Calculated properties

When C1 Sc1 Ta1 (Pmmn, #59) is calculated with r²SCAN, the interband contribution to ε_2 at 3 eV is 9.4 and the interband contribution to ε_2 at 5 eV is 9.5. We ran r²SCAN on Pr1 Ru2 Si2 (I4/mmm, #139) and found that its bare plasma frequency ω_pl is 4.69 eV, its √⟨v_F²⟩ is 6.04 ×10⁵ m/s, its ρ_0 × λ is 14.4 ×10⁻¹⁶ Ω m², its smallest principal plasma frequency is 3.92 eV, its maximum Drude plasma frequency is 5.94 eV and its ρ_0λ along the best axis is 9.74 ×10⁻¹⁶ Ω m². When K1 La1 P2 S6 (P2_1/c, #14) is calculated with r²SCAN, the effective mass of holes at 2° to the c-axis is 2.6 m0, the hole effective mass along b is 4.1 m0 and the hole effective mass m_h* at 2° from the (100) normal is 8.1 m0. When Ag1 Cu1 Rh2 Sc4 (R-3m, #166) is calculated with r²SCAN, the density of states at the Fermi level is 0.61 per eV per atom.